AlMe2Cl adsorbed on InP(100)-(2×2), ending in P dimers with one H each, coverage 0.72 per nm², intact
functional: r²SCAN+rVV10
remark: at best metastable, as a reacted form is lower in r2SCAN+rVV10
shortest bond length between an Al atom of the adsorbate and an P atom of the surface: 2.47 Å
largest change in Al-Cl bond length on adsorption: 0.128 Å
largest change in Al-C bond length on adsorption: 0.024 Å